Computed values

Crystal & Symmetry & Functional & E_form [eV/atom] \\
\hline
WNbS2Se2 & P-6m2 & HSE06+D3(BJ) & -0.93 \\